Simulation summary

B3LYP-D4/C-PCM with 12 explicit outer waters gives aqueous [MoO2(C4H5O6)(OH)(H2O)] (octahedral, singlet, ligand bound by 1 alcohol OH and 1 carboxyl O, protonated at alcohol O, carboxyl O and coordinated alcohol O; ligand, in any protonation state: L-tartrate) a mean bond length from Mo to the ligand's carboxyl O of 2.043 Å, a mean bond length from Mo to the ligand's alcohol OH of 2.245 Å, a mean bond length from Mo to oxo of 1.703 Å, a mean bond length from Mo to hydroxide of 1.905 Å, a mean bond length from Mo to water of 2.369 Å and a number of hydrogen bonds donated to the outer waters of 4.